Calculated properties

Crystal  Space group  Case  Functional  Remark  Result
dicalcium stannate  Pbam  (100) facet, film 5.7 angstroms in thickness  r2SCAN+rVV10  -  electron affinity 3.60 eV
Ti₃AlN₂ MAX phase  -  bismuth replacing titanium (6-fold site), sublattice concentration 1/24  DFT-PBEsol  -  N(E) within ~0.4 eV of EF 0.478 states/eV per atom
TiSTe  R-3m  sheet, number of layers: 1  rVV10  -  formation enthalpy -0.97 eV atom⁻¹
ScPb₂BiO₆  P2₁/c  (010) facet, film 8.8 angstroms in thickness  r2SCAN+rVV10  -  surface energy σ 1.19 J m-2
BaCaGa  P4/nmm  (101) facet, film 8.6 angstroms in thickness  DFT-PBEsol  -  E_vac − EF 2.42 eV
ordered In₀.₁₂₅Ga₀.₃₇₅Al₀.₅As  C2  neutral aluminum antisite on the gallium site (site 1 of 2), relative to the pure elements, supercell of 32 atoms  PET-MAD-S 1.6 (machine-learned potential)  -  E_form -0.36 eV
InGaF6  R-3  -  HISS  -  electron effective mass 0.52 m0
La₂Ni₃Au₄  Fmmm  -  DFT-HSE06  -  calculated energy band gap 0.00 eV
ordered Na₀.₅Li₀.₅BeAs  P-3m1  (11-20) facet, film 5.7 angstroms in thickness  DFT-HSE06  -  calculated energy band gap 1.84 eV
fergusonite lanthanum orthoniobate  C2/c  sulfur replacing oxygen (site 2 of 2), sublattice concentration 1/16  DFT-r2SCAN  doubtful: it includes the strain energy of another functional's geometry  ΔE_sub 3.72 eV
TaMoS₃Se  P1  tungsten replacing molybdenum (next to 3 S and 3 Se), sublattice concentration 1/4  r2SCAN+rVV10  -  N(E) within ~0.4 eV of EF 0.467 states/eV per atom
InGa2AlAs4  Pmm2  neutral Ga vacancy (site 1 of 2), 32-atom cell, from the pure elements  DFT (LDA)  doubtful: it includes the strain energy of another functional's geometry  E_form 3.51 eV